First-principles data

CaYAgSn [F-43m]
functional: r2SCAN meta-GGA
D(EF) with spin-orbit interaction: 0.38 per eV per atom

La2IrZn7 [P-4m2], recoil-free γ-ray resonance absorption by iridium-193
functional: r2SCAN meta-GGA
Ir IS vs. Ir metal: 0.78 mm/s

K4(CO3)2·3H2O [C2/c]
functional: r²SCAN+rVV10
average net Bader charge per K atom: 0.87 e
average net Bader charge per H atom: 0.62 e
average net Bader charge per C atom: 2.33 e
average net Bader charge per O atom: -1.32 e

Ba6Pd2Ag [P-31m]
functional: r2SCAN meta-GGA
shortest Ba–Pd distance: 3.18 Å
shortest Ba–Ag distance: 3.42 Å

Ta2Te3S [P-6m2]
functional: r²SCAN+rVV10
net spin moment μS from a spin-orbit calculation: 0.24 μB per formula unit

Ta4Nb5Au [P4/mmm]
functional: r2SCAN meta-GGA
energy width ΔE of the hyperbolic window: 0.00 eV
average imaginary part of the interband relative permittivity (800–2500 nm): 51

Ca5In2As [I4/mcm]
functional: r2SCAN meta-GGA
average net Bader charge per Ca atom: 1.28 e
average net Bader charge per In atom: -1.88 e
average net Bader charge per As atom: -2.27 e

Pd3P [Pnma]
functional: r2SCAN meta-GGA
Drude plasma energy ħΩ_p: 3.75 eV
RMS Fermi velocity: 4.93 ×10⁵ m/s
ρλ: 18.2 ×10⁻¹⁶ Ω m²
smallest principal plasma frequency: 3.57 eV
plasma frequency along the direction where it is highest: 3.99 eV
resistivity–mean free path product along the best axis: 16.8 ×10⁻¹⁶ Ω m²